Computed values

LAK + Boltzmann transport with a constant mean free path predicts that BaPtSi [P213] (r2SCAN structure) (remark: the same calculation in r2SCAN missed its lab check) has an ordinary Hall coefficient R0 in the weak-field limit at 295 K (negative for electron-like carriers) of 13.5 ×10⁻¹⁰ m³/C.

r2SCAN+rVV10 gives a vacuum-separated ZrO2 (100) slab containing 12 cation layers and constructed from the monoclinic structure (space group P21/c) (bare) (remark: the same calculation in HSE06 missed its lab check; the k-mesh can miss a band edge) an IP (bulk VBM, average of both sides) of 7.77 eV.

r²SCAN predicts that one O atom captured by the Ir monovacancy in IrSi [Pnma] (O next to 2 Si and 1 Ir) has an O LVM energy (lowest of 3 modes, fixed host) of 49 meV, an O LVM energy (middle of 3 modes, fixed host) of 58 meV and a vibrational quantum hν of O in a rigid host (stiffest of three modes) of 78 meV.

r2SCAN + a Boltzmann size-effect model predicts that Heusler Cu2ScAl ((001) top surface, current in that plane and perpendicular to [110], single crystal with fully diffuse surfaces) (remark: not checked against measurements; its bulk resistivity comes from a calculation that missed its lab check) has a ρ(295 K) of a square wire, w = h = 5 nm of 42.3 μΩ·cm, a ρ(295 K) of a square wire, w = h = 10 nm of 27.2 μΩ·cm and a ρ(295 K) of a square wire, w = h = 20 nm of 19.8 μΩ·cm.

PBEsol on r2SCAN+rVV10 geometries gives a shorted metal-ferroelectric-metal structure of Pca2_1 Hf0.5Zr0.5O2(001) with Mo(110) as top and bottom electrodes (8 cation planes thick, ordered alloy, bcc Mo strained to fit the film, abrupt single-domain model, polarization counted from cubic fluorite, with 1/2 O added and 1/2 H added for each outermost cation at its top interface, polarized away from the top interface) (remark: not checked against measurements) an internal electric field along the film normal (positive along the polarization) of -2.0 MV/cm.

r2SCAN+rVV10 with HSE06 band edges predicts that interstitial C in cristobalite-like GeSe2 [I-42d] (in the growth that favours it most, with chemical potentials relative to the elements of 0 eV for C) (remark: a lower state may be missing; not checked against measurements) has a formation energy in the +2 charge state with the Fermi level at the valence band maximum of 2.30 eV, a formation energy in the +1 charge state with the Fermi level at the valence band maximum of 2.53 eV, a formation energy in the 0 charge state with the Fermi level at the valence band maximum of 2.97 eV, a formation energy in the -1 charge state with the Fermi level at the valence band maximum of 4.82 eV, a formation energy in the -2 charge state with the Fermi level at the valence band maximum of 6.92 eV and a formation energy with the Fermi level at midgap of 2.97 eV.

r2SCAN with semicore states predicts that an O atom (bonded to 2 In, 1 Ga and 1 Zn at 1.93 to 2.31 Å) in amorphous InGaZnO_x (In/Ga/Zn molar ratio 3/1/2) (defect-free, quenched sample 1) (remark: such values missed their lab check; a learned potential made the glass; the sign means little, as η is near 1) has an electric quadrupole coupling constant C_Q of the O-17 nucleus of 4.47 MHz.

HSE predicts that the Σ33 (225)[1-10] symmetric tilt grain boundary in rock-salt MgO (remark: not checked against measurements) has a work of separation, W_sep of 2.15 J m⁻².

r2SCAN+rVV10 with PBEsol's Born charges and ε∞ gives anatase TiO2 with 1 Sc for Ti and 1 Cl for O in 8 formula units (lowest arrangement found, stress-free, space group P1, the ideal anatase cell's axes a ≤ b, single domain at 0 K and fixed strain) (remark: this method missed its lab check; a very soft mode makes the permittivity uncertain along one axis; functionals give different space groups; the cell is polar, so this may be a frozen ferroelectric's response) a mean static dielectric constant ε0 of 80.1, a static dielectric constant along a of 48.5, a static dielectric constant along b of 166 and a static k value in the c direction of 26.2.

B2GP-PLYP-D3(BJ)//ωB97X-D3(BJ) gives the GaH2 + F⁺ + 2e⁻ channel in the electron ionization of gas-phase GaH2F (remark: not checked against measurements) a thermochemical onset at 0 K of 23.07 eV.

r²SCAN gives an In atom (neighbours O at 2.06, 2.08, 2.11 and 2.39 Å; nearest metal Ga at 2.97 Å; 5.2 Å from the defect) at an O vacancy holding one H (charge 0; as H on metal; the missing O was bonded to 3 Ga; nearest metals Ga at 1.8 Å, Ga at 1.8 Å, Ga at 2.4 Å, Ga at 3.4 Å and Ga at 3.5 Å) in amorphous In-Ga oxide (In:Ga = 1:5) (remark: a learned potential made the glass; this form is never the stable one in HSE06) a Ns↑ − Ns↓ in the atom's PAW sphere of 0.058 electrons, an on-site p spin magnetisation within the PAW radius of 0.053 electrons and a l = 2 spin population in the atom's PAW augmentation sphere of 0.011 electrons.

r2SCAN-D4//ωB97X-D3(BJ) gives the HfCl3 + Br⁺ + 2e⁻ channel in the electron ionization of gas-phase HfCl3Br (remark: not checked against measurements) a thermochemical onset at 0 K of 16.39 eV.

transition-state theory on HSE06-D3(BJ)//r2SCAN+rVV10 gives the reaction O-H* + Ru(tmm)(CO)3 → O-Ru(CO)3(tmm·H)* (Ru(tmm)(CO)3 = tricarbonyl(trimethylenemethane)ruthenium) at a full inhibitor layer of acetic acid (bound by AcOH + OH* → C2H3O2* + H2O; 4.1 per nm²), less one molecule per cell, on a-TiO2 with a surface OH coverage of 4.1 per nm² (1.46 nm² cell, gas at 10 Pa) (remark: not checked against measurements; one patch of a glass that a learned potential made; the product can fall back, so it assumes a further step that takes 1 s; with estimated vibrations) a log10 of net reaction events per site per second at 150 °C, disregarding competing reactions of -4.5, a log10 of net reaction events per site per second at 250 °C, disregarding competing reactions of -4.8 and a log10 of net reaction events per site per second at 350 °C, disregarding competing reactions of -6.2.

r²SCAN gives the vacancy-hydrogen pair (Vac_O–H_i) in monoclinic HfO2 [P21/c] (charge +1, on the O site with 3 Hf at 2.04 to 2.14 Å) (remark: the H fills the vacancy) an avg. Bader charge (3 O sites, 2.9 Å from defect center) of -1.35 e, a Bader charge of one O atom 3.3 Å from the defect center of -1.35 e, a Bader charge of one O atom 3.6 Å from the defect center of -1.35 e, a Bader charge of one Hf atom 3.6 Å from the defect center of 2.65 e, a Bader charge of one O atom 4.0 Å from the defect center of -1.34 e and a Bader charge of one O atom 4.2 Å from the defect center of -1.34 e.

LAK on r2SCAN geometries gives an O atom (bonded to 1 Ga and 2 Zn; 2.52 Å from the defect) at an O vacancy holding two H (charge +2; as one H on metal and a hydroxyl; the missing O was bonded to 2 In and 2 Zn; nearest metals In at 1.9 Å, In at 2.1 Å, Zn at 2.4 Å, Zn at 3.1 Å and Ga at 3.6 Å) in InGaZnO4 (amorphous, low density, 5.53 g/cm³) (remark: such values missed their lab check; a learned potential made the glass) an electric quadrupole coupling constant C_Q of the O-17 nucleus of 4.26 MHz.

HSE06-D3//r2SCAN+rVV10 predicts that BCl3 on bare beta-Ga2O3(010) (coverage 0.73 per nm², reacted: split into BCl2 (on Ga and O) and Cl (on Ga), 1 B-Cl bond opened) (remark: not checked against measurements; the surface is metastable, as it has a lower form; other products may be lower) has a reactive adsorption energy relative to the gas-phase molecule (negative = exothermic) of -4.25 eV.

transition-state theory on ωB97M-V//r2SCAN+rVV10 predicts that the reaction O-[C3H9Si]* + MoO2Br2 → O-MoO2Br* + [C3H9Si]Br at a full inhibitor layer of (dimethylamino)trimethylsilane (bound by SiMe3(NMe2) + H* → SiC3H9* + C2H7N; 2.8 per nm²), less one molecule per cell, on a-SiO2 with a surface OH coverage of 4.1 per nm² (1.45 nm² cell, gas at 10 Pa) (remark: not checked against measurements; one patch of a glass that a learned potential made; the slab has a lower form; with estimated vibrations) has a base-10 logarithm of the unimolecular rate constant from the adsorbed state in s⁻¹ at 400 °C of 2.1.

rev-vdW-DF2 gives the reaction cyclo[C(CH2CH3)(SiCl3)CHCHCHCH]* → (EtCp)* + SiCl3* on Ni/Si-terminated NiSi(010) (axes b < a < c) (remark: this method missed its lab check; the barrier may be too low, as DFT didn't follow the whole path) an activation barrier relative to the adsorbed reactant of 1.87 eV and a transition-state energy referenced to the vapor-phase reactant of -0.26 eV.

RPBE on rescaled PBEsol geometries gives the open [1-100] step on the (0001) surface of Ru [P63/mmc] (unreconstructed, one layer high, from the vicinal (11-26) surface with terraces 4.0 Å wide, mean of two alternating steps) (remark: the same calculation in r2SCAN+rVV10 missed its lab check) a step energy per repeat unit along the edge of 1051 meV and a step energy per unit length of 222.5 meV/Å.

HSE06 (relaxed in HSE06) predicts that interstitial H in amorphous In-Ga-Zn oxide (In:Ga:Zn = 1:2:1) (171-atom sample no. 1, Fermi level at the conduction band minimum, against ½H2) (remark: a learned potential made the glass; not checked against measurements; includes a lasting rearrangement of the glass) has a lowest formation energy over all sites for a hydroxyl next to two trapped electrons at charge -1 of 0.22 eV.

GGA-PBEsol gives Ga-doped antipolar orthorhombic Pbca Hf0.5Zr0.5O2 with 6.25% Ga on the cation sites and 1.56% charge-compensating O vacancies on the O sites (clamped to the polar phase's (111) plane at -1% biaxial strain, in its own lowest orientation, one quasi-random Hf15Zr15Ga2O63 cell) (remark: not checked against measurements) a min(apc, bpc, cpc) of 4.982 Å, a middle pseudocubic lattice parameter of 5.040 Å and a long-axis lattice parameter of the pseudocubic cell of 5.199 Å.

optB88-vdW//r2SCAN+rVV10 predicts that the reaction [C5H7O2]* + WCl5 → Cl* + [C5H7O2]WCl4 at a full inhibitor layer of acetylacetone (enol) (bound by Hacac + NH2* → C5H7O2* + NH3; 3.4 per nm²), less one molecule per cell, on a-Si3N4 with 4.3 NH2/nm² and 4.3 NH/nm² (1.16 nm² cell) (remark: not checked against measurements; its edge-sharing tetrahedra may be unusually reactive; one patch of a glass that a learned potential made; the slab has a lower form) has a transition-state energy relative to the separated reactants of 1.59 eV, a ΔE‡ (from the adsorbed state) of 3.47 eV, a final-state energy with products adsorbed, relative to reactants at infinite separation of -0.44 eV and an overall reaction energy, separated reactants to separated products of -0.85 eV.

r2SCAN-D4/SMD//B3LYP-D4 gives the aqueous oxidation of the Si-As bond of Si(OH)3-AsH2 (a cluster model of arsenic-doped silicon) by HO2⁻ (3 further explicit waters, etchant at 1 mol/L, multistep oxidation) (remark: this method missed its lab check) a ΔG of the reactant complex vs. separated reactants (25 °C) of -21.9 kJ/mol, a free energy of the Si–O bond-forming transition state TS1 relative to the isolated reactants at 25 °C of 15.0 kJ/mol, a ΔG(INT) vs. separated reactants (adduct, 25 °C) of -0.2 kJ/mol, a Gibbs free energy of TS2 (As–O bond formation, Si–As and O–O bond cleavage, H transfer) relative to the separated reactants at 25 °C of -12.2 kJ/mol and a relative free energy of the product complex (PC) at 25 °C, with the sum of the isolated reactants set to zero of -393.4 kJ/mol.

PW6B95-D3(BJ) on a saddle from the learned potential OrbMol-v2 predicts that the bimolecular gas-phase insertion step SiF2 + ZrCl4 → Zr(SiClF2)Cl3 (remark: not checked against measurements; DFT didn't confirm this saddle) has an electronic energy of the transition state for step 2 of 2 on the singlet pathway relative to the separated reactants of -36.8 kJ/mol.